First-principles data

HSE06-D3(BJ)//r²SCAN+rVV10 gives an inhibitor layer of butyltrihydroxysilane (bound by Si(nBu)(OH)3 + H* → SiC4H11O2* + H2O) on amorphous SiO2 film surface with an areal OH density of 4.1/nm² (supercell area of 1.45 nm²) (remark: r2SCAN+rVV10 missed its lab check on layers' densities and losses; one patch of a glass that a learned potential made; the slab has a lower form) a saturation coverage, until sites run out or further molecules gain over 0.5 eV less than the first of 2.8 molecules per nm².
ωB97X-D3(BJ) gives the transition state of the gas-phase ligand exchange SiH2I2 + SiH2Cl2 → SiH2ClI + SiH2ClI (singlet pathway) an imaginary-mode wavenumber (magnitude) of 93 cm⁻¹ and a Hirshfeld charge of the first reactant fragment of 0.19 e.
RPBE//rev-vdW-DF2 predicts that Ta(CH3O)2N* decomposition to Ta(CH3O)2* + N* on the N termination of ε-TaN(10-11) (remark: this method puts whole depositions too far uphill) has a ΔE_r (each adsorbed species calculated separately) of 0.93 eV.
r²SCAN + T-matrix and Boltzmann transport predicts that Mo on C's site in C (Fd-3m) (neutral, 2 unpaired electrons) (remark: this method missed its lab check; leaves out scattering by the defect's spin or reorientation; rough, as it's largely extrapolated to long waves) has a lattice part of the thermal conductivity at room temperature with 1 × 10²¹ defects per cm³ of 116 W/mK.